DFT results

DFT-r2SCAN predicts that a helium interstitial defect in CaS₁₀Sc₈Si (P1̄) has a binding energy of a single interstitial He atom of -0.34 eV, an effective volume of one added helium atom of 3.8 Å3 and a change in total magnetization of the cell upon insertion of one He atom of 0.00 Bohr magnetons.
DFT-r2SCAN gives the (111) surface of Tm4Rh7Ge6 (Im-3m) (remark: on (111), nearest to Rh) an E_ads(dissociated CH₄, adjacent fragments, r2SCAN) of -0.11 eV.
DFT-r2SCAN predicts that Fe19As10 (P4) has a density of 7.33 g/cc, a signed distance to the hull of all other phases (positive above) of 41 meV atom⁻¹, an atomization energy per atom of 4.08 eV atom⁻¹ and an electronic DOS g(EF) of 0.52 per eV per atom.
the study of adsorption in the RPA (on RPBE's orbitals and structures) predicts that nickel beryllide (010) (Cmcm) (sites: 2) has an energy of on-top H relative to its most favourable other adsorption site in the random phase approximation of 0.19 eV and a ΔE_RPA(top − best non-top site) for CO of -0.01 eV.
DFT-r2SCAN gives AlGe₂Ru₃ (Cmmm) a density of 9.82 g/cc, a signed distance to the hull of all other phases (positive above) of 9 meV atom⁻¹, an atomization energy per atom of 5.47 eV atom⁻¹ and an electronic DOS g(EF) of 0.26 per eV per atom.
r2SCAN+rVV10 predicts that a neutral selenium vacancy defect in Sc₄SeTe₄ (C2/m) (Se-rich growth conditions) has an E_f of 4.85 eV.
DFT-r2SCAN gives cesium aluminate (C2/c) an E_form of -2.64 eV atom⁻¹.
HSE06+D3 gives Au₄F₄₇IP₈Sb₄ (P1) a theoretical band gap of 4.07 eV.